Simulation summary

According to PBEsol on HSE06 geometries, the complex formed by C substituting for N and C substituting for B in h-BN (P6_3/mmc) (at the measured lattice, charge +1, spin 1/2, about C2v symmetry, nucleus: B with 3 N at 1.43 to 1.51 Å, 2.85 Å from the atom with the most spin, mean of 2 alike) has an isotropic ¹¹B hyperfine coupling a of -2.64 MHz, an axial ¹¹B hyperfine coupling b (A∥ = a + 2b) of -0.29 MHz, a quadrupole coupling eQVzz/h of ¹¹B of 3.29 MHz and a net spin on the atom (in its Voronoi cell) of 0.005 electrons.